First-principles data

* Au5 Pd4 [I4/mmm, No. 139], (110) face, 12.0-Å-thick slab: HSE06 hybrid DFT density of states within about 0.2 eV of the Fermi energy 0.306 states/eV per atom
* PdNiSb [F-43m]: TM density of states within about 0.2 eV of the Fermi energy 0.641 states/eV per atom, mean magnitude of the group velocity on the Fermi surface 6.766 10⁵ m/s
* B1 Nb4 Si1 [P4/mcc, No. 124], (101) face, 7.6-Å-thick slab: MGGAC density of states within about 0.2 eV of the Fermi energy 0.699 states/eV per atom
* B1 Pt2, (010)-oriented film, approximately 8 Å thick, with Au on the outermost Pt sites: TM density of states within about 0.2 eV of the Fermi energy 0.331 states/eV per atom
* Al1 Ce2 Ru2 [Cmce, No. 64], (010) face, 9.9-Å-thick slab: r2SCAN meta-GGA density of states within about 0.2 eV of the Fermi energy 2.321 states/eV per atom
* Ba1 La2 Se3 [P$\bar{3}$m1, No. 164], (10$\bar{1}$0) face, 7.5-Å-thick slab: r²SCAN+rVV10 density of states within about 0.2 eV of the Fermi energy 0.911 states/eV per atom
* Zr2TiIr2In3 [Amm2], (010) surface, 6.4 Å film: DFT (PBEsol) density of states within about 0.2 eV of the Fermi energy 0.883 states/eV per atom
* Ni2 Pd1 Sc4 Zn1 [R$\bar{3}$m, No. 166], (10$\bar{1}$0) face, 5.2-Å-thick slab: DFT (PBEsol) density of states within about 0.2 eV of the Fermi energy 0.901 states/eV per atom
* UIrSn [P-62m], (10-10) surface, 12.6 Å film: DFT (PBEsol) density of states within about 0.2 eV of the Fermi energy 1.989 states/eV per atom, spin polarization near E$_F$ 83.49 %, largest local spin magnetic moment μ$_{spin}$ 2.061 Bohr magnetons
* Au8 Pd2 Y1, (100)-oriented film, roughly 7 angstroms thick, using the ordered phase's crystallographic axes, outermost gold atoms replaced by copper: DFT (PBEsol) (remark: doubtful) density of states within about 0.2 eV of the Fermi energy 0.435 states/eV per atom
* SrPtIn4 [Cmcm], (110) surface, 13.2 Å film: DFT (PBEsol) density of states within about 0.2 eV of the Fermi energy 0.428 states/eV per atom
* Ni2CuAl2 [R3m], (11-20) surface, 9.3 Å film: DFT (PBEsol) density of states within about 0.2 eV of the Fermi energy 0.596 states/eV per atom
* Ta8Pt [Fmmm], (001) surface, 13.6 Å film: r2SCAN meta-GGA density of states within about 0.2 eV of the Fermi energy 0.957 states/eV per atom
* MgPd8 [I4/mmm], (100) surface, 12.4 Å film: r²SCAN+SOC density of states within about 0.2 eV of the Fermi energy 1.304 states/eV per atom
* Mo1 V6 W5 [Immm, No. 71], (001) face, 12.9-Å-thick slab: r2SCAN meta-GGA density of states within about 0.2 eV of the Fermi energy 0.867 states/eV per atom
* Ag2 Ca4 Ga1 Zn1 [R$\bar{3}$m, No. 166], (11$\bar{2}$0) face, 5.1-Å-thick slab: DFT (PBEsol) density of states within about 0.2 eV of the Fermi energy 0.815 states/eV per atom
* Pd3 Ta1 [Pmmn, No. 59], (100) face, 11.3-Å-thick slab: r2SCAN meta-GGA density of states within about 0.2 eV of the Fermi energy 0.503 states/eV per atom
* Ti5RhPd4 [P4/mmm]: r²SCAN+D3(BJ) density of states within about 0.2 eV of the Fermi energy 1.162 states/eV per atom
* Ag5 Mg1 Pd6 [Cmmm, No. 65], (010) face, 12.0-Å-thick slab: HSE06 hybrid DFT (remark: doubtful) density of states within about 0.2 eV of the Fermi energy 0.270 states/eV per atom
* Nb1 Si1 Ta1, (110)-oriented film, ~9 Å thick ({112} of the parent tetragonal lattice), outermost Ta replaced by Hf: r2SCAN meta-GGA density of states within about 0.2 eV of the Fermi energy 0.698 states/eV per atom
* Cr2PdTe6 [P-31m], sheet, 2 layers: r²SCAN+rVV10 density of states within about 0.2 eV of the Fermi energy 0.356 states/eV per atom, spin polarization near E$_F$ 14.27 %, largest local spin magnetic moment μ$_{spin}$ 3.076 Bohr magnetons
* Rh3 Ta1 [P6$_3$/mmc, No. 194], (0001) face, 8.8-Å-thick slab: DFT (PBEsol) density of states within about 0.2 eV of the Fermi energy 1.194 states/eV per atom
* As1 Hf6 Sb2 [P$\bar{6}$2m, No. 189]: v2-sregTM density of states within about 0.2 eV of the Fermi energy 0.798 states/eV per atom
* Ag2 Al4 Cu1 [Imm2, No. 44]: HSE06 hybrid DFT density of states within about 0.2 eV of the Fermi energy 0.300 states/eV per atom